DFT results

- tetragonal Ga3MgBa (space group I-4m2, No. 119): PBEsol frequency of the lowest Γ-point optical mode (negative values denote imaginary frequencies) 79.60 cm^-1, ab-plane electron-phonon resistivity at 300 K 27.51 uOhm cm, phonon-limited electrical resistivity ρ_c at 300 K 44.15 uOhm cm, e-ph coupling constant 0.444, electron mean free path at 300 K 7.143 nm
- rhombohedral CsH (space group R3m, No. 160): r²SCAN frequency of the lowest Γ-point optical mode (negative values denote imaginary frequencies) 35.84 cm^-1, average ε_∞ 2.904, directionally averaged long-wavelength refractive index 1.704, birefringence (n_e − n_o) 0.031 [expt.: CsH (Fm-3m): refractive index = 1.28 (at 589 nm)]
- B33 TiNi, (001) plane strained biaxially by -1.5%, remaining dimensions unchanged: PBEsol frequency of the lowest Γ-point optical mode (negative values denote imaginary frequencies) 158.9 cm^-1
- rhombohedral Na4KBr5 (space group R-3m, No. 166), at the lattice parameters of KNa4Cl5: PBEsol frequency of the lowest Γ-point optical mode (negative values denote imaginary frequencies) 53.49 cm^-1
- tetragonal AlCuSe2 (space group P42/m, No. 84), (001) plane strained biaxially by +0.75%: SOGGA frequency of the lowest Γ-point optical mode (negative values denote imaginary frequencies) 37.44 cm^-1
- tetragonal Pt4Ti2HfP4 (space group I-42m, No. 121): PET-MAD-S 1.6 (machine-learned potential) frequency of the lowest Γ-point optical mode (negative values denote imaginary frequencies) 54.28 cm^-1
- trigonal Bi4Sb2S3 (space group P-3m1, No. 164), (0001) plane strained biaxially by +2.25%: r²SCAN+D3(BJ) frequency of the lowest Γ-point optical mode (negative values denote imaginary frequencies) -75.19 cm^-1
- BaAu2Ni (space group R-3m): MACE-MPA-0 (machine-learned potential) frequency of the lowest Γ-point optical mode (negative values denote imaginary frequencies) 55.45 cm^-1
- hexagonal Al3Pd2Y (space group P6/mmm, No. 191), (10-10) plane strained biaxially by -1.5%: HSE06 frequency of the lowest Γ-point optical mode (negative values denote imaginary frequencies) 129.2 cm^-1
- rhombohedral AgCa2O6I (space group R3, No. 146), +3% uniaxial strain parallel to [1-100]: r²SCAN (remark: doubtful: this method may have relaxed the cell to another structure than the given one) frequency of the lowest Γ-point optical mode (negative values denote imaginary frequencies) 37.62 cm^-1, average ε_∞ 3.770
- orthorhombic RhPtMo2 (space group Cmmm, No. 65): PET-OMat-S (machine-learned potential) frequency of the lowest Γ-point optical mode (negative values denote imaginary frequencies) 84.65 cm^-1
- Mo4W5 (space group P-3m1): EAM (force field) frequency of the lowest Γ-point optical mode (negative values denote imaginary frequencies) 114.8 cm^-1
- tetragonal Ag2MgSiS4 (space group P-42m, No. 111): r²SCAN frequency of the lowest Γ-point optical mode (negative values denote imaginary frequencies) 38.08 cm^-1, mean phonon thermal conductivity κ_ph at a temperature of 300 K 1.255 W/(m K), lattice thermal conductivity perpendicular to the c axis at 300 K 1.460 W/(m K), κ_l,avg (300 K, no isotope scattering) 1.262 W/(m K)
- tetragonal KCsTe (space group P42/mmc, No. 131): r²SCAN frequency of the lowest Γ-point optical mode (negative values denote imaginary frequencies) 37.87 cm^-1
- RbAu3Si (space group R3m): HSE06 frequency of the lowest Γ-point optical mode (negative values denote imaginary frequencies) 42.97 cm^-1
- orthorhombic ZnHg3SeTe3 (space group Pmm2, No. 25): Stillinger-Weber (force field) frequency of the lowest Γ-point optical mode (negative values denote imaginary frequencies) 39.79 cm^-1
- monoclinic RuAsSe (space group P21/c, No. 14), at the lattice parameters of FeAsSe: r²SCAN frequency of the lowest Γ-point optical mode (negative values denote imaginary frequencies) 126.0 cm^-1
- YScO3 (space group Imma), at 15 GPa: PBEsol frequency of the lowest Γ-point optical mode (negative values denote imaginary frequencies) -126.9 cm^-1, average ε_∞ 4.817, directionally averaged long-wavelength refractive index 2.195
- IrAl5 (space group Pmmm), +0.8% biaxial strain in the (010) plane: PET-OMAD-S (machine-learned potential) frequency of the lowest Γ-point optical mode (negative values denote imaginary frequencies) 107.4 cm^-1
- hexagonal Al3Cu2PtZr3 (space group P-62m, No. 189): HSE06 frequency of the lowest Γ-point optical mode (negative values denote imaginary frequencies) 122.2 cm^-1
- monoclinic AgSrO2 (space group C2/m, No. 12), -1.2% uniaxial strain parallel to [001]: r²SCAN frequency of the lowest Γ-point optical mode (negative values denote imaginary frequencies) 58.62 cm^-1
- rhombohedral Pt2NaSe3 (space group R-3m, No. 166): PBEsol frequency of the lowest Γ-point optical mode (negative values denote imaginary frequencies) 60.78 cm^-1
- tetragonal ZnMgS2 (space group I-42d, No. 122), at a pressure of 3 GPa: r²SCAN frequency of the lowest Γ-point optical mode (negative values denote imaginary frequencies) 98.76 cm^-1, average ε_∞ 4.524, directionally averaged long-wavelength refractive index 2.127, birefringence (n_e − n_o) 0.015
- cubic FeCrTa2 (space group Fm-3m, No. 225), (001) plane strained biaxially by +1%: PET-OMat-S (machine-learned potential) frequency of the lowest Γ-point optical mode (negative values denote imaginary frequencies) 154.4 cm^-1
- trigonal Sn6SSe4Te (space group P3m1, No. 156): r²SCAN frequency of the lowest Γ-point optical mode (negative values denote imaginary frequencies) 26.40 cm^-1
- Y4GaPS2 (space group P2/m): PBEsol frequency of the lowest Γ-point optical mode (negative values denote imaginary frequencies) 102.2 cm^-1, e-ph coupling constant 0.201, electron mean free path at 300 K 10.64 nm
- CdCl2-type MgCl2: PBEsol+D3(BJ) frequency of the lowest Γ-point optical mode (negative values denote imaginary frequencies) 164.2 cm^-1
- monoclinic BiMg2Ba4AsSb2 (space group Pm, No. 6): r²SCAN frequency of the lowest Γ-point optical mode (negative values denote imaginary frequencies) 42.04 cm^-1
- orthorhombic GaIn3P2As2 (space group Amm2, No. 38): PBEsol frequency of the lowest Γ-point optical mode (negative values denote imaginary frequencies) 43.62 cm^-1
- tetragonal In3CuP2Te2 (space group P-4m2, No. 115): PBEsol frequency of the lowest Γ-point optical mode (negative values denote imaginary frequencies) 42.49 cm^-1
- YSc3Zn4 (space group P4/mmm): SevenNet-0 (machine-learned potential) frequency of the lowest Γ-point optical mode (negative values denote imaginary frequencies) 60.02 cm^-1
- monoclinic Ge7Si (space group Cm, No. 8), +6.75% shear deformation between [100] and [010]: Tersoff (force field) frequency of the lowest Γ-point optical mode (negative values denote imaginary frequencies) 105.8 cm^-1